First-principles data

Zr2PtS2Se4 (space group P3m1); rev-vdW-DF2; average volume per atom 22.8 Å3/atom
Fe5Co3 (space group Im-3m), +1.6% biaxial strain in the (001) plane; DFT (PBEsol); density of states within about 0.2 eV of the Fermi energy 0.484 states/eV per atom; spin polarization near the Fermi level -34.84 %; maximum spin magnetic moment on a single atom 2.662 Bohr magnetons; strain energy 5.176 meV/atom; average in-plane stress (σ_xx + σ_yy)/2 (tensile > 0) 4.901 GPa
rhombohedral CrMgO2 (space group #166); DFT (PBEsol) (remark: not the ground state; doubtful); maximum spin magnetic moment on a single atom 1.819 Bohr magnetons
Ga5Sb4As (space group R3m); DFT (PBE); ΔE_f -0.19 eV atom⁻¹